Simulation summary

Ni₂Co₂Hf₃Si₅ [#25], neutral silicon antisite on the cobalt site (Si_Co) (next to 2 Hf and 6 Si), supercell size: 24 atoms, reference: pure elements
functional: r2SCAN+rVV10
remark: doubtful: it includes the strain energy of another functional's geometry
E_f: 0.43 eV